Computed values

DFT-HSE06 predicts that Li2NiO2 [P-3m1] has a magnetic moment of 0.4 Bohr magnetons per atom.
DFT-r2SCAN gives orthorhombic V5Au [Cmmm, #65] a density of states N(E) averaged over approximately EF ± 0.2 eV of 0.874 states/eV per atom, a direction-averaged Drude plasma frequency of 3.771 eV and a (ρλ)_avg over directions of 11.49 10⁻¹⁶ Ω m².
PET-OMAD-S (machine-learned potential) gives rhombohedral Pb2Si3 [R-3m, #166] (remark: without LO-TO splitting) a highest-frequency Γ mode without LO–TO splitting of 440 cm⁻¹.
DFT-HSE06 gives BaPdO3 [R-3] (on the lattice of CaPdO3) a calculated band gap Eg of 2.4 eV.
SevenNet-0 (machine-learned potential) gives trigonal RbCsPtF6 [P312, #149] an elastic modulus C44 of 5.05 GPa, a νH of 0.348, a longitudinal wave velocity of the polycrystalline aggregate of 2.344 km/s, a speed of sound (shear waves, polycrystal) of 1.132 km/s and an elastic Debye temperature θD of 132.5 K.
DFT-PBEsol predicts that α-PbO2-type germania (+4.5% shear deformation between [010] and [100]) has a strain energy per atom of 9.473 meV atom⁻¹ and a shear stress of 7.260 GPa.
DFT-r2SCAN gives orthorhombic Y2PdAg [Amm2, #38] a lowest optical-branch frequency at the BZ center (negative for an imaginary mode) of 87.06 cm⁻¹.
DFT-r2SCAN predicts that Ce3InN [Pm-3m] (remark: doubtful) has a formation energy per atom of -1.0 eV atom⁻¹.
DFT-PBEsol gives orthorhombic Cs4Cu2AuAg [Pmm2, #25] (remark: doubtful: the cell and its end members may not have kept one structure) a mixing energy relative to Cs4Au3Ag and Cs4Cu3Ag in the Pmm2 structure of -15.93 meV atom⁻¹.
SCAN+rVV10 gives Sc3OsRuAu [I4/mmm] a formation energy per atom of -0.8 eV atom⁻¹.
DFT-PBEsol gives tetragonal Ba2HfO4 [I4/mmm, #139] (remark: doubtful: two programs disagree under PBEsol) a V/N of 16 Å³ per atom.
DFT-PBEsol gives tetragonal Mg2Ge (magnesium germanide) [P4/nmm, #129] a bulk modulus B of 53 GPa. In the lab, Mg2Ge (Fm-3m) shows a bulk modulus of 54.6 GPa (Voigt average from measured stiffnesses).